Ge2N2O in Imm2, no. 44 (+1% (100) biaxial strain) was studied in HSE06@PBE, where its theoretical energy band gap equals 4.02 eV.
Within DFT (PBEsol), Pd5Ge in Cmme, no. 67 is found to have a density of states within about 0.4 eV of the Fermi energy of 0.807 states/eV per atom.
Mg2HfBiO6 in R3, no. 146 (+1.2% (0001) biaxial strain) was studied in PET-MAD-S 1.6 (machine-learned potential), where its strain energy per atom equals 3.136 meV per atom and its average in-plane stress (tensile positive) equals 3.567 GPa.
ThCuPO in P4/nmm, no. 129 (-2% (110) biaxial strain) was studied in r2SCAN meta-GGA, where its mean atomic volume equals 15.4 Å³/atom.
Within DFT-LDA, SnAsS3 in R-3 is found to have a hole effective mass m_h* harmonically averaged over directions of 0.696 m_e.
CuCo2Al3 in I4/mmm, no. 139 was studied in WC, where its density of states within about 0.4 eV of the Fermi energy equals 0.505 states/eV per atom.
Within PBEsol+DMFT, cubic PbMoO3 is found to have a theoretical energy band gap of 0.00 eV.
Within SevenNet-0 (machine-learned potential), wolframite-type NiMoO4 in P2/c, no. 13 (ε = +1.6% along [010], all other strain components zero) is found to have a strain energy per atom of 1.403 meV per atom and a σ_uniaxial (tensile > 0) of 2.529 GPa.
Ni2In-type SrH2 was studied in DSH, where its theoretical energy band gap equals 2.92 eV.
Within DFT (PBEsol), Ge6S3Se2Te in Cm, no. 8 (-2.4% (001) biaxial strain) is found to have an a of 12.52 Å, a b-axis lattice constant of 3.796 Å, a unit-cell edge length c of 11.28 Å, a mass density of 5.390 g/cm3, a nearest-neighbor distance averaged over all atoms of 2.533 Å and a smallest first-neighbour distance of sulfur of 2.404 Å.
C4Cl4S3 in P-1, no. 2 was studied in TASK, where its theoretical E_g (direct) equals 2.396 eV.
Within PBEsol+DMFT, CsTiSe2 in C2/c is found to have a largest screened d-shell local moment in the paramagnetic phase of 0.712 Bohr magnetons, a maximum equal-time d-shell moment of 1.577 Bohr magnetons and a mass enhancement m*/m of 2.264.